DFT results

Rb3VTe3Se in R3m by r2SCAN+rVV10 shifted to the HSE06 gap -> refractive index at 589 nm (across c) 2.84, refractive index at 589 nm (along c) 2.76